{"compound": "CrB-type niobium monoboride", "system": "[001]–[010] shear strain: +1.5%", "method": "hybrid DFT (HSE06)", "minimum optical phonon frequency ω_min at the Γ point (imaginary modes negative) [cm⁻¹]": 218.2}